r²SCAN+rVV10 run on α-cristobalite SiO2(101) with 4.9 single silanols per nm², band of the symmetric C-H stretch of CH3 bonded to C (4 modes per cell) at the reacting site after the step O-SiMe3* + [AlMe2(OiPr)]2 → O-Al2Me3(OiPr)2* + SiMe4 (earlier: SiMe3(NMe2) binds at O-H and loses NMe2 as HNMe2), 1.6 nm² cell (remark: such values missed their lab check in r2SCAN+rVV10; the product may have lower forms) finished: intensity-weighted ⟨ν̃_harm⟩ = 3016 1/cm, band position with Morse anharmonic correction = 2888 1/cm, ω_harm (D in place of H) = 2168 1/cm